Computed values

- polar orthorhombic (Pca21) Hf0.5Zr0.5O2 with Li on 6.25% of the cation sites and compensating vacancies on 4.69% of the O sites, stress-free, one quasi-random Hf15Zr15Li2O61 cell, single domain, axis 1 the long one and 3 along the polarization as counted from fluorite: r2SCAN (remark: not checked against measurements; the polar phase is strongly distorted) e31 0.79 C m⁻², e32 -1.20 C m⁻², e15 0.17 C m⁻², e24 0.85 C m⁻²